Computed values

CF4/fluorinated α-Al2O3(0001) (15.3 bridging F nm⁻²), associative (non-dissociative) adsorption at 0.73 nm⁻² / r2SCAN+rVV10 / nearest nonbonded approach of adsorbate F to surface F 2.94 Å / largest change in C–F bond distance upon adsorption 0.000 Å